| Crystal | Case | Functional | Remark | Result |
|---|---|---|---|---|
| gaseous La(NEtMe)2(OH) | name: bis(ethylmethylamido)(hydroxo)lanthanum | binary-encounter-Bethe (BEB) theory on Hartree-Fock orbitals with an ωB97M-V threshold | not checked against measurements | Maxwellian-averaged ionization rate coefficient at an electron temperature of 2 eV 1.3e-15 m³/s; Maxwellian-averaged ionization rate coefficient at an electron temperature of 3 eV 7.6e-15 m³/s; Maxwellian-averaged ionization rate coefficient at an electron temperature of 5 eV 4.1e-14 m³/s; Maxwellian-averaged ionization rate coefficient at an electron temperature of 10 eV 2e-13 m³/s |
| gaseous GeCl2(NEtMe) | name: dichloro(ethylmethylamido)germanium | binary-encounter-Bethe (BEB) theory on G0W0 levels//ωB97X-D3(BJ) | not checked against measurements | Maxwellian-averaged ionization rate coefficient at an electron temperature of 2 eV 5.7e-16 m³/s; Maxwellian-averaged ionization rate coefficient at an electron temperature of 3 eV 4.6e-15 m³/s; Maxwellian-averaged ionization rate coefficient at an electron temperature of 5 eV 3e-14 m³/s; Maxwellian-averaged ionization rate coefficient at an electron temperature of 10 eV 1.5e-13 m³/s |
| gaseous AlMe2(NEt2) | name: (diethylamido)dimethylaluminium | binary-encounter-Bethe (BEB) theory on G0W0 levels//ωB97X-D3(BJ) | not checked against measurements | Maxwellian-averaged ionization rate coefficient at an electron temperature of 2 eV 6.7e-16 m³/s; Maxwellian-averaged ionization rate coefficient at an electron temperature of 3 eV 5.2e-15 m³/s; Maxwellian-averaged ionization rate coefficient at an electron temperature of 5 eV 3.3e-14 m³/s; Maxwellian-averaged ionization rate coefficient at an electron temperature of 10 eV 1.7e-13 m³/s |
| gaseous GeMe3(Me-amd) | name: (N,N'-dimethylacetamidinato)trimethylgermane | binary-encounter-Bethe (BEB) theory on G0W0 levels//ωB97X-D3(BJ) | not checked against measurements | Maxwellian-averaged ionization rate coefficient at an electron temperature of 2 eV 9.8e-16 m³/s; Maxwellian-averaged ionization rate coefficient at an electron temperature of 3 eV 6.9e-15 m³/s; Maxwellian-averaged ionization rate coefficient at an electron temperature of 5 eV 4.2e-14 m³/s; Maxwellian-averaged ionization rate coefficient at an electron temperature of 10 eV 2.1e-13 m³/s |
| gaseous Sn(allyl)2 | name: bis(allyl)tin | binary-encounter-Bethe (BEB) theory on G0W0 levels//ωB97X-D3(BJ) | not checked against measurements | Maxwellian-averaged ionization rate coefficient at an electron temperature of 2 eV 1.3e-15 m³/s; Maxwellian-averaged ionization rate coefficient at an electron temperature of 3 eV 7.7e-15 m³/s; Maxwellian-averaged ionization rate coefficient at an electron temperature of 5 eV 4e-14 m³/s; Maxwellian-averaged ionization rate coefficient at an electron temperature of 10 eV 1.7e-13 m³/s |
| gaseous NClBr | name: bromochloronitrogen | binary-encounter-Bethe (BEB) theory on G0W0 levels//ωB97X-D3(BJ) | not checked against measurements | Maxwellian-averaged ionization rate coefficient at an electron temperature of 2 eV 2e-16 m³/s; Maxwellian-averaged ionization rate coefficient at an electron temperature of 3 eV 1.8e-15 m³/s; Maxwellian-averaged ionization rate coefficient at an electron temperature of 5 eV 1.3e-14 m³/s; Maxwellian-averaged ionization rate coefficient at an electron temperature of 10 eV 6.5e-14 m³/s |
| gaseous SnH(NMe2) | name: (dimethylamido)hydridotin | binary-encounter-Bethe (BEB) theory on G0W0 levels//ωB97X-D3(BJ) | not checked against measurements | Maxwellian-averaged ionization rate coefficient at an electron temperature of 2 eV 8.1e-16 m³/s; Maxwellian-averaged ionization rate coefficient at an electron temperature of 3 eV 5e-15 m³/s; Maxwellian-averaged ionization rate coefficient at an electron temperature of 5 eV 2.6e-14 m³/s; Maxwellian-averaged ionization rate coefficient at an electron temperature of 10 eV 1.1e-13 m³/s |
| gaseous Y(vinyl)3 | name: trivinylyttrium | binary-encounter-Bethe (BEB) theory on G0W0 levels//ωB97X-D3(BJ) | not checked against measurements | Maxwellian-averaged ionization rate coefficient at an electron temperature of 2 eV 9.8e-16 m³/s; Maxwellian-averaged ionization rate coefficient at an electron temperature of 3 eV 6.7e-15 m³/s; Maxwellian-averaged ionization rate coefficient at an electron temperature of 5 eV 3.7e-14 m³/s; Maxwellian-averaged ionization rate coefficient at an electron temperature of 10 eV 1.7e-13 m³/s |
| gaseous SbCl2(NiPr2) | name: dichloro(diisopropylamido)antimony | binary-encounter-Bethe (BEB) theory on G0W0 levels//ωB97X-D3(BJ) | not checked against measurements | Maxwellian-averaged ionization rate coefficient at an electron temperature of 2 eV 7.8e-16 m³/s; Maxwellian-averaged ionization rate coefficient at an electron temperature of 3 eV 6.4e-15 m³/s; Maxwellian-averaged ionization rate coefficient at an electron temperature of 5 eV 4.2e-14 m³/s; Maxwellian-averaged ionization rate coefficient at an electron temperature of 10 eV 2.2e-13 m³/s |
| gaseous SiHClI | name: chloroiodosilyl radical | binary-encounter-Bethe (BEB) theory on G0W0 levels//ωB97X-D3(BJ) | not checked against measurements | Maxwellian-averaged ionization rate coefficient at an electron temperature of 2 eV 5.3e-16 m³/s; Maxwellian-averaged ionization rate coefficient at an electron temperature of 3 eV 4e-15 m³/s; Maxwellian-averaged ionization rate coefficient at an electron temperature of 5 eV 2.3e-14 m³/s; Maxwellian-averaged ionization rate coefficient at an electron temperature of 10 eV 1.1e-13 m³/s |
| gaseous Ir(NMe2)3 | name: tris(dimethylamido)iridium | binary-encounter-Bethe (BEB) theory on G0W0 levels//ωB97X-D3(BJ) | not checked against measurements | Maxwellian-averaged ionization rate coefficient at an electron temperature of 2 eV 2.8e-15 m³/s; Maxwellian-averaged ionization rate coefficient at an electron temperature of 3 eV 1.4e-14 m³/s; Maxwellian-averaged ionization rate coefficient at an electron temperature of 5 eV 6.8e-14 m³/s; Maxwellian-averaged ionization rate coefficient at an electron temperature of 10 eV 2.9e-13 m³/s |
| gaseous SnEt4 | name: tetraethyltin | binary-encounter-Bethe (BEB) theory on G0W0 levels//ωB97X-D3(BJ) | not checked against measurements | Maxwellian-averaged ionization rate coefficient at an electron temperature of 2 eV 8.2e-16 m³/s; Maxwellian-averaged ionization rate coefficient at an electron temperature of 3 eV 6.5e-15 m³/s; Maxwellian-averaged ionization rate coefficient at an electron temperature of 5 eV 4.2e-14 m³/s; Maxwellian-averaged ionization rate coefficient at an electron temperature of 10 eV 2.1e-13 m³/s |
| gaseous TaEtCl2 | name: dichloro(ethyl)tantalum | binary-encounter-Bethe (BEB) theory on G0W0 levels//ωB97X-D3(BJ) | not checked against measurements; a ground state's spin is unsure | Maxwellian-averaged ionization rate coefficient at an electron temperature of 2 eV 8.2e-16 m³/s; Maxwellian-averaged ionization rate coefficient at an electron temperature of 3 eV 5.4e-15 m³/s; Maxwellian-averaged ionization rate coefficient at an electron temperature of 5 eV 3.1e-14 m³/s; Maxwellian-averaged ionization rate coefficient at an electron temperature of 10 eV 1.4e-13 m³/s |
| gaseous SbMe2(OiPr) | name: isopropoxodimethylantimony | binary-encounter-Bethe (BEB) theory on G0W0 levels//ωB97X-D3(BJ) | not checked against measurements | Maxwellian-averaged ionization rate coefficient at an electron temperature of 2 eV 6.5e-16 m³/s; Maxwellian-averaged ionization rate coefficient at an electron temperature of 3 eV 4.9e-15 m³/s; Maxwellian-averaged ionization rate coefficient at an electron temperature of 5 eV 3.1e-14 m³/s; Maxwellian-averaged ionization rate coefficient at an electron temperature of 10 eV 1.6e-13 m³/s |
| gaseous Cu(OH)2 | name: dihydroxocopper | binary-encounter-Bethe (BEB) theory on G0W0 levels//ωB97X-D3(BJ) | not checked against measurements | Maxwellian-averaged ionization rate coefficient at an electron temperature of 2 eV 1.1e-16 m³/s; Maxwellian-averaged ionization rate coefficient at an electron temperature of 3 eV 1e-15 m³/s; Maxwellian-averaged ionization rate coefficient at an electron temperature of 5 eV 7.6e-15 m³/s; Maxwellian-averaged ionization rate coefficient at an electron temperature of 10 eV 4.3e-14 m³/s |
| gaseous RhMe(CO)3 | name: tricarbonyl(methyl)rhodium | binary-encounter-Bethe (BEB) theory on G0W0 levels//ωB97X-D3(BJ) | not checked against measurements | Maxwellian-averaged ionization rate coefficient at an electron temperature of 2 eV 6.7e-16 m³/s; Maxwellian-averaged ionization rate coefficient at an electron temperature of 3 eV 4.5e-15 m³/s; Maxwellian-averaged ionization rate coefficient at an electron temperature of 5 eV 2.6e-14 m³/s; Maxwellian-averaged ionization rate coefficient at an electron temperature of 10 eV 1.3e-13 m³/s |
| gaseous RuCl2(NH2) | name: amidodichlororuthenium | binary-encounter-Bethe (BEB) theory on G0W0 levels//ωB97X-D3(BJ) | not checked against measurements | Maxwellian-averaged ionization rate coefficient at an electron temperature of 2 eV 5.3e-16 m³/s; Maxwellian-averaged ionization rate coefficient at an electron temperature of 3 eV 4.1e-15 m³/s; Maxwellian-averaged ionization rate coefficient at an electron temperature of 5 eV 2.5e-14 m³/s; Maxwellian-averaged ionization rate coefficient at an electron temperature of 10 eV 1.2e-13 m³/s |
| gaseous InMe3(NCMe) | name: (acetonitrile)trimethylindium | binary-encounter-Bethe (BEB) theory on G0W0 levels//ωB97X-D3(BJ) | not checked against measurements | Maxwellian-averaged ionization rate coefficient at an electron temperature of 2 eV 8.5e-16 m³/s; Maxwellian-averaged ionization rate coefficient at an electron temperature of 3 eV 5.7e-15 m³/s; Maxwellian-averaged ionization rate coefficient at an electron temperature of 5 eV 3.3e-14 m³/s; Maxwellian-averaged ionization rate coefficient at an electron temperature of 10 eV 1.6e-13 m³/s |
| gaseous Zr(MeCp)Me(OMe) | name: methoxo(methyl)(methylcyclopentadienyl)zirconium | binary-encounter-Bethe (BEB) theory on G0W0 levels//ωB97X-D3(BJ) | not checked against measurements | Maxwellian-averaged ionization rate coefficient at an electron temperature of 2 eV 2.1e-15 m³/s; Maxwellian-averaged ionization rate coefficient at an electron temperature of 3 eV 1.1e-14 m³/s; Maxwellian-averaged ionization rate coefficient at an electron temperature of 5 eV 5.2e-14 m³/s; Maxwellian-averaged ionization rate coefficient at an electron temperature of 10 eV 2.3e-13 m³/s |
| gaseous SiEt3 | name: triethylsilicon | binary-encounter-Bethe (BEB) theory on G0W0 levels//ωB97X-D3(BJ) | not checked against measurements | Maxwellian-averaged ionization rate coefficient at an electron temperature of 2 eV 8.3e-16 m³/s; Maxwellian-averaged ionization rate coefficient at an electron temperature of 3 eV 5.6e-15 m³/s; Maxwellian-averaged ionization rate coefficient at an electron temperature of 5 eV 3.3e-14 m³/s; Maxwellian-averaged ionization rate coefficient at an electron temperature of 10 eV 1.6e-13 m³/s |
| gaseous RhCp(C2Me2) | name: (2-butyne)(cyclopentadienyl)rhodium | binary-encounter-Bethe (BEB) theory on G0W0 levels//ωB97X-D3(BJ) | not checked against measurements | Maxwellian-averaged ionization rate coefficient at an electron temperature of 2 eV 1.8e-15 m³/s; Maxwellian-averaged ionization rate coefficient at an electron temperature of 3 eV 1.1e-14 m³/s; Maxwellian-averaged ionization rate coefficient at an electron temperature of 5 eV 5.5e-14 m³/s; Maxwellian-averaged ionization rate coefficient at an electron temperature of 10 eV 2.4e-13 m³/s |
| gaseous Pt(CO)2 | name: dicarbonylplatinum | binary-encounter-Bethe (BEB) theory on G0W0 levels//ωB97X-D3(BJ) | not checked against measurements | Maxwellian-averaged ionization rate coefficient at an electron temperature of 2 eV 6.6e-16 m³/s; Maxwellian-averaged ionization rate coefficient at an electron temperature of 3 eV 4.2e-15 m³/s; Maxwellian-averaged ionization rate coefficient at an electron temperature of 5 eV 2.2e-14 m³/s; Maxwellian-averaged ionization rate coefficient at an electron temperature of 10 eV 9.9e-14 m³/s |
| gaseous SiH2(NH2) | name: amidodihydridosilicon | binary-encounter-Bethe (BEB) theory on G0W0 levels//ωB97X-D3(BJ) | not checked against measurements | Maxwellian-averaged ionization rate coefficient at an electron temperature of 2 eV 4.2e-16 m³/s; Maxwellian-averaged ionization rate coefficient at an electron temperature of 3 eV 2.5e-15 m³/s; Maxwellian-averaged ionization rate coefficient at an electron temperature of 5 eV 1.3e-14 m³/s; Maxwellian-averaged ionization rate coefficient at an electron temperature of 10 eV 5.9e-14 m³/s |
| gaseous ZrF3 | name: zirconium trifluoride | binary-encounter-Bethe (BEB) theory on G0W0 levels//ωB97X-D3(BJ) | not checked against measurements | Maxwellian-averaged ionization rate coefficient at an electron temperature of 2 eV 2.5e-16 m³/s; Maxwellian-averaged ionization rate coefficient at an electron temperature of 3 eV 1.5e-15 m³/s; Maxwellian-averaged ionization rate coefficient at an electron temperature of 5 eV 8.5e-15 m³/s; Maxwellian-averaged ionization rate coefficient at an electron temperature of 10 eV 4.5e-14 m³/s |
| gaseous CuCl2 | name: copper dichloride | binary-encounter-Bethe (BEB) theory on Hartree-Fock orbitals with an ωB97M-V threshold | not checked against measurements | Maxwellian-averaged ionization rate coefficient at an electron temperature of 2 eV 1.4e-16 m³/s; Maxwellian-averaged ionization rate coefficient at an electron temperature of 3 eV 1.4e-15 m³/s |
| gaseous CuMe2 | name: dimethylcopper | binary-encounter-Bethe (BEB) theory on G0W0 levels//ωB97X-D3(BJ) | not checked against measurements | Maxwellian-averaged ionization rate coefficient at an electron temperature of 2 eV 2.9e-16 m³/s; Maxwellian-averaged ionization rate coefficient at an electron temperature of 3 eV 2.1e-15 m³/s; Maxwellian-averaged ionization rate coefficient at an electron temperature of 5 eV 1.3e-14 m³/s; Maxwellian-averaged ionization rate coefficient at an electron temperature of 10 eV 6.6e-14 m³/s |
| gaseous GeMe3(NCO) | name: (isocyanato)trimethylgermane | binary-encounter-Bethe (BEB) theory on G0W0 levels//ωB97X-D3(BJ) | not checked against measurements | Maxwellian-averaged ionization rate coefficient at an electron temperature of 2 eV 2.7e-16 m³/s; Maxwellian-averaged ionization rate coefficient at an electron temperature of 3 eV 2.6e-15 m³/s; Maxwellian-averaged ionization rate coefficient at an electron temperature of 5 eV 2e-14 m³/s; Maxwellian-averaged ionization rate coefficient at an electron temperature of 10 eV 1.1e-13 m³/s |
| gaseous Ir(Me-amd) | name: (N,N'-dimethylacetamidinato)iridium | binary-encounter-Bethe (BEB) theory on G0W0 levels//ωB97X-D3(BJ) | not checked against measurements | Maxwellian-averaged ionization rate coefficient at an electron temperature of 2 eV 4.2e-15 m³/s; Maxwellian-averaged ionization rate coefficient at an electron temperature of 3 eV 1.8e-14 m³/s; Maxwellian-averaged ionization rate coefficient at an electron temperature of 5 eV 6.8e-14 m³/s; Maxwellian-averaged ionization rate coefficient at an electron temperature of 10 eV 2.5e-13 m³/s |
| gaseous VH | name: vanadium monohydride | binary-encounter-Bethe (BEB) theory on G0W0 levels//ωB97X-D3(BJ) | not checked against measurements | Maxwellian-averaged ionization rate coefficient at an electron temperature of 2 eV 8.2e-16 m³/s; Maxwellian-averaged ionization rate coefficient at an electron temperature of 3 eV 4.1e-15 m³/s; Maxwellian-averaged ionization rate coefficient at an electron temperature of 5 eV 1.7e-14 m³/s; Maxwellian-averaged ionization rate coefficient at an electron temperature of 10 eV 6e-14 m³/s |
| gaseous SiH3(NEtMe) | name: (ethylmethylamino)silane | binary-encounter-Bethe (BEB) theory on G0W0 levels//ωB97X-D3(BJ) | not checked against measurements | Maxwellian-averaged ionization rate coefficient at an electron temperature of 2 eV 3.8e-16 m³/s; Maxwellian-averaged ionization rate coefficient at an electron temperature of 3 eV 3.1e-15 m³/s; Maxwellian-averaged ionization rate coefficient at an electron temperature of 5 eV 2e-14 m³/s; Maxwellian-averaged ionization rate coefficient at an electron temperature of 10 eV 1.1e-13 m³/s |
| gaseous ZrMe(OMe) | name: methoxo(methyl)zirconium | binary-encounter-Bethe (BEB) theory on Hartree-Fock orbitals with an ωB97M-V threshold | not checked against measurements; a ground state's spin is unsure | Maxwellian-averaged ionization rate coefficient at an electron temperature of 2 eV 1.9e-15 m³/s; Maxwellian-averaged ionization rate coefficient at an electron temperature of 3 eV 8e-15 m³/s |
| gaseous InMe2(CH2tBu) | name: dimethyl(neopentyl)indium | binary-encounter-Bethe (BEB) theory on G0W0 levels//ωB97X-D3(BJ) | not checked against measurements | Maxwellian-averaged ionization rate coefficient at an electron temperature of 2 eV 7.2e-16 m³/s; Maxwellian-averaged ionization rate coefficient at an electron temperature of 3 eV 5.6e-15 m³/s; Maxwellian-averaged ionization rate coefficient at an electron temperature of 5 eV 3.6e-14 m³/s; Maxwellian-averaged ionization rate coefficient at an electron temperature of 10 eV 1.9e-13 m³/s |